formula; symmetry; functional; result
tetragonal Au3 Ga4 Pt1 Y2; P-4m2; r²SCAN; formation energy -0.74 eV/atom
monoclinic Li1 Rb2 Te4 U1; P2/m; r2SCAN+rVV10; "energy above hull 90 meV/atom; cohesive energy 3.48 eV/atom; density 5.34 g/cm³; formation energy with spin-orbit coupling -1.082 eV/atom"
orthorhombic copper(I) dicyanamide (CuC2N3); Cmcm; r2SCAN+rVV10; "electron mass (along c) 0.20 m_e; electron mass (along a) 0.55 m_e; electron mass (along b) 0.91 m_e"
orthorhombic Ce1 La3 O4 Se3; Amm2; HSE06; computed least direct gap 1.90 eV
orthorhombic Ca1 Pd1 Si1; Imm2; r²SCAN; "absorption of a small sphere in water (400 to 700 nm) 19 μm²/μm³; absorption of a small sphere in water (700 to 1350 nm) 7.3 μm²/μm³"
rhombohedral Ge1 Pb4 S4 Te1; R3m; r2SCAN+rVV10; volume 26.4 Å³/atom
Zn2Mn(PO4)2; P-1; r2SCAN+U; "electron density of states mass 0.29 m_e; effective density of conduction states at 300 K 4e+18 per cm³; distance to the next conduction band of its spin 1.33 eV; distance to the conduction bottom of the other spin 0.06 eV; hole mass 6.3 m_e; hole density of states mass 5.7 m_e"
orthorhombic Mg3 Pd1; Pnma; r²SCAN; resistivity times mean free path along worst axis 15.3 ×10⁻¹⁶ Ω m²
orthorhombic Cs2 Pt1 Sb2; Cmcm; r2SCAN+rVV10; formation energy -0.61 eV/atom
hexagonal O9 Rb2 Si3 U1; P6_3/m; HSE06; computed band gap 3.55 eV
rhombohedral As2 Ga2 O7 Ra1; R32; r²SCAN; "hole mass (in the ab plane) 13 m_e; hole mass (along c) 1.9 m_e"
orthorhombic In2 Mo1 O8 Sb1; Cmmm; r2SCAN+U; "electron mass (along a) 1.7 m_e; electron mass (along c) 2.3 m_e; electron mass (along b) 3.3 m_e"
rhombohedral Br8 In3 Pb1 Tl3; R-3m; HSE06; "computed least direct gap 2.19 eV; computed band gap with spin-orbit coupling 2.06 eV; computed least direct gap with spin-orbit coupling 2.06 eV"
Tl6TaCl12; R-3; r2SCAN+rVV10; states at the Fermi level 0.58 per eV per atom
tetragonal As4 Hf3 Sc1; I4/mmm; r²SCAN; "unscreened plasma energy of free electrons 5.32 eV; least unscreened plasma energy over polarisations 3.89 eV; lowest plasmon 19.12 eV; sunlight absorbed by an opaque piece 47 %; daylight through a 10 nm film 42 %; width of hyperbolic range 0.00 eV"
trigonal La1 Ni1 Np1 O6; P-31c; r2SCAN+U; formation energy -2.75 eV/atom